Simulation summary

With HSE06 hybrid DFT, we obtain for Cd2HgS2Te (P3m1) a calculated band gap of 0.20 eV.

Calculations on TaMo3S4Se2Te2 (P3m1) with HSE06+D3(BJ) yield a calculated band gap of 0.00 eV.

Experimentally, unstrained InP (zincblende, F-43m) has a band gap of 1.34 eV (298 K, direct). Calculations on indium phosphide (applied [001]–[110] shear of +1.8%) with vdW-DF-cx yield a calculated band gap of 0.47 eV.

With vdW-DF-cx, we obtain for Ga5Al3TeSe7 (P3m1) (-2.25% biaxial strain in the (0001) plane) a calculated band gap of 0.19 eV.

Calculations on Mo4Al3 (I4/mmm) with HSE12s yield a calculated band gap of 0.00 eV.

Calculations on orthorhombic C4N6 (Cmce) (at a pressure of 6 GPa) with DFT-LDA yield a calculated band gap of 0.74 eV.

Calculations on monoclinic MgPb3S4 (C2/m) with r2SCAN+rVV10+SOC yield a calculated band gap of 0.52 eV.

With HSE06 hybrid DFT, we obtain for hexagonal LuSeF (P63/mmc) a calculated band gap of 2.92 eV.

Calculations on VSi2I6 (C2/m) with N12 yield a calculated band gap of 0.81 eV.

With GW (G0W0 from r2SCAN), we obtain for CaMgGe (F-43m) a calculated band gap of 1.20 eV.

Calculations on cubic TiNbV4 (F-43m) with HSE12s yield a calculated band gap of 0.00 eV.

With AM05, we obtain for monoclinic InGaSSe2 (Cc) (-1.5% (010) biaxial strain, out-of-plane dimension fixed) a calculated band gap of 1.08 eV.

Calculations on Mg2Ga2Se5 (P-3m1) (on the lattice of Mg2Al2Se5) with HSEsol yield a calculated band gap of 1.37 eV.

Calculations on tetragonal ZrTaNb2N4 (P4mm) with HSE06 hybrid DFT yield a calculated band gap of 0.00 eV.

With RS-DDH, we obtain for CsKS (P42/mmc) a calculated band gap of 3.56 eV.

Calculations on rhombohedral HfNbC2 (R-3m) with HSE06 hybrid DFT yield a calculated band gap of 0.00 eV.

With B3LYP, we obtain for kesterite-type MgCu2SnSe4 (applied [110]–[001] shear of +4.5%) a calculated band gap of 1.17 eV.

Calculations on trigonal HfSnSSe3 (P3m1) (at a pressure of 1.5 GPa) with DD-RSH-CAM+SOC yield a calculated band gap of 1.20 eV.

With Hartree-Fock, we obtain for trigonal BaSn2Te3 (P-3m1) a calculated band gap of 5.03 eV.

Calculations on tetragonal Pt2NiRu5 (I4/mmm) with DFT (PBEsol) yield a calculated band gap of 0.00 eV.

With HSE12s, we obtain for hexagonal SrPdAg4 (P-6m2) (at the lattice parameters of SrPdCu4) a calculated band gap of 0.00 eV.

With HSE06 hybrid DFT, we obtain for half-Heusler HfIrSb a calculated band gap of 1.73 eV.

Calculations on monoclinic Ir4Cd4AlB (C2/m) with HSE06 hybrid DFT yield a calculated band gap of 0.00 eV.

Experimentally, unstrained Au2Al (phase not stated) has a band gap of 0 eV (metallic, no gap). With HSE06 hybrid DFT, we obtain for MoSi2-type Au2Al (I4/mmm) (+0.5% biaxial strain in the (001) plane) a calculated band gap of 0.00 eV.

Measurements on unstrained BaSi2 (orthorhombic, BaSi2 type, Pnma) find a band gap of 1.3 eV (300 K, indirect; one of two listed values). Calculations on orthorhombic barium disilicide (biaxially strained by +1.6% in the (010) plane) with GW (G0W0 from r2SCAN) yield a calculated band gap of 1.51 eV.

Calculations on orthorhombic Sc4AsSe3 (Cmmm) (+3% (001) biaxial strain, out-of-plane dimension fixed) with vdW-DF2 yield a calculated band gap of 0.00 eV.

Calculations on β-Ge3N4 (P63/m) (at 15 GPa) with DFT (PBEsol) yield a calculated band gap of 2.81 eV.

Calculations on tetragonal SrCdO2 (P4/mmm) with HSE06 hybrid DFT yield a calculated band gap of 1.31 eV.

With HSE06 hybrid DFT, we obtain for BaSrBi10 (C2/m) (+4.5% shear strain between [010] and [100]) a calculated band gap of 0.00 eV.

With HSE06 hybrid DFT, we obtain for Zn2Cd3SSe4 (Imm2) a calculated band gap of 1.87 eV.

With DFT (PBEsol), we obtain for tetragonal ordered Mg0.2Zn0.8S0.2Se0.8 (I-4m2) (under uniaxial strain of +2% in the [001] direction) a calculated band gap of 1.51 eV.

Calculations on Hf2SnGeO8 (Cmmm) with HSE06 hybrid DFT yield a calculated band gap of 3.75 eV.